{"compound": "reaction MoHCp(CO)3* + O* → MoH(cyclo[CCHCHCHCH])(CO)3* + OH* on Mo(110) precovered with 11.4 O per nm²", "system": "1.75 nm² of surface per periodic cell", "method": "harmonic transition-state theory on optB88-vdW//rev-vdW-DF2", "remark": "the same calculation in rev-vdW-DF2 missed its lab check on clean surfaces' barriers; a bond is so stretched that an adsorbate may be little more than its pieces; it may split as it lands; the layer rearranges into a lower form than its reference; the layer has a lower arrangement that the search missed; the barrier may be far too high, as the path may not begin at the reactant's lowest pose; the layer rearranges into a higher form than its reference, and a lower one may exist; may be too fast, as any rise to the separated fragments isn't counted", "log10 k_fwd (s⁻¹ per site, unit coverages) at 200 °C": -12.7, "log10 k_fwd (s⁻¹ per site, unit coverages) at 300 °C": -8.3, "log10 k_fwd (s⁻¹ per site, unit coverages) at 400 °C": -5.2}